First-principles data

Formula  Symmetry  Functional  net magnetization [μB/atom]
Al$_2$CoNi$_2$Rh$_3$  Fmmm  N12  0.28